Computed values

Q: What does HISS give for N_O defect near the interface between amorphous HfO₂ and the amorphous In₃GaZn₂O₈ beneath it (2.6 Å into the amorphous In3GaZn2O8 from interface 1, at a site bonded to 3 In + 1 Zn) (remark: one site in one model; the glass itself may hold the carrier; includes a wider rearrangement of the stack; not converged with the cell's size; its depth differs with its charge; the same calculation in HSE06 missed its lab check)?
A: The (+4/-1) charge transition level above the a-In₃GaZn₂O₈ VBM is 2.30 eV.

Q: What does TASK give for O_i point defect near the interface of a-Al₂O₃ on a-In₃GaZn₂O₈ (1.4 Å into the amorphous Al2O3 from interface 2, bonded to 1 Al + 2 O at charge +2, bonded to 3 Al + 1 In at charge -2) (remark: one site in one model; one charge is only metastable; the same calculation in HSE06 missed its lab check)?
A: The (+2/+1) charge transition level above the a-In₃GaZn₂O₈ VBM is -1.44 eV.